Crystal, Space group, Case, Method, Bond length N-Ge (at the defect) [Å]
alpha-Al2O3, R-3c, "Ge on Al's site next to N on O's site, charge 0, C1 symmetry", PBEsol at r²SCAN's lattice, 1.786